Calculated properties

Formula  System  Theory  Number of N lattice sites left unoccupied  Number of Si lattice sites left unoccupied  Number of displaced atoms remaining (interstitial, off-site or antisite)  Number of atoms that replaced another atom of the same element  Final displacement of the primary knock-on atom [angstrom]
N4Si3  N knock-on, β-Si3N4 structure, off the threefold axes, bonded to 3 Si, 182-atom cell at 0 K, kicked along [-0.28 -0.4 0.68 1], 27° from pointing at a bonded neighbour, on a line that passes 0.5 Å from the N atom 2.8 Å ahead, one trajectory after a recoil of 27.1 eV  r²SCAN molecular dynamics  1  0.00  3  0.00  4.8